Computed values

| formula | space group | case | theory | remark | result |
|---|---|---|---|---|---|
| MgAlGaSe2Te2 | C2 | - | PBEsol | - | hole mass (harmonic mean over directions) 0.309 m_e; shear modulus (Hill average) 16.93 GPa; Young's modulus (Hill average) 43.30 GPa; highest zone-centre vibration of the computed cell 340.2 cm⁻¹; energy of mixing from MgGa2Se2Te2 and MgAl2Se2Te2 in the C2 structure 1.550 meV/atom; Poisson's ratio (Hill average) 0.279 |
| CaPtGe | P21/c | (001) surface, 3.5 Å film | r2SCAN | - | surface energy 1.24 J/m² |
| AgCu3 | P4/mmm | Zn substituting for Ag, 12.5% Zn | r2SCAN | - | lattice constant a 2.755 Å; lattice constant c 13.51 Å; mean distance from the doped site to its 12 nearest neighbours 2.659 Å; change in volume per atom -0.913 % |
| hexagonal ScZrS3 | P-6c2 | - | r2SCAN | - | bulk modulus 49 GPa |
| orthorhombic MoTlO4 | Cmmm | - | HSE12 | - | largest spin moment on one atom 0.917 μB |
| cubic Ti6Ga2C | Fm-3m | (111)-oriented surface, d_slab = 4.7 Å | PBEsol | - | mean distance to the nearest neighbour 2.227 Å; distance between the film's outermost nuclei 2.356 Å; shortest distance between two atoms 2.046 Å |
| FeCuAs2O6 | R3 | - | HSEsol | doubtful: the cells may be in different spin or electronic states, so their differences needn't come from the stated change | calculated band gap 0.45 eV |
| rhombohedral In3Se2S2 | R3m | neutral S vacancy defect (site 1 of 2), cell size N_atoms = 28 | r²SCAN+rVV10 | - | density of states within about 0.4 eV of the Fermi level 0.220 states/eV per atom |
| Sc2PTe2 | R-3m | sheet, 3 layers | HSE06+D3(BJ) | - | calculated band gap 0.00 eV |
| IrRh | Pmmn | (100) surface, 12.1 Å film | rev-vdW-DF2 | - | work function 5.05 eV |
| TiTaMoIr | F-43m | - | PET-MAD-S 1.6 (machine-learned potential) | - | longitudinal speed of sound in a polycrystal 4.943 km/s; transverse speed of sound in a polycrystal 2.636 km/s; elastic Debye temperature 349.3 K |
| HfTaGaC | P-3m1 | (10-10) surface, 13.7 Å film | HSE12s | - | density of states within about 0.2 eV of the Fermi level 0.341 states/eV per atom |
| tetragonal Cs2AsBr5 | I4mm | neutral Br vacancy defect (site 2 of 2), cell size N_atoms = 32 | HSEsol | - | calculated widest gap near the Fermi level 2.194 eV; calculated gap between filled and empty levels 2.194 eV; net spin moment of the cell 1 μB; largest spin moment on one atom 0.418 μB |
| rhombohedral NaGeP | R3m | neutral Na self-interstitial, 48-atom supercell, elemental reference states | PBEsol | doubtful | defect formation energy 1.17 eV |
| hexagonal diindium selenide (In2Se) | P63/mmc | (0001)-oriented surface, d_slab = 22.5 Å | r²SCAN-L | - | work function 3.40 eV |
| tetragonal Fe2NiGa | I4/mmm | - | BEEF-vdW | doubtful: it includes the strain energy of another functional's geometry | energy of formation -0.13 eV per atom |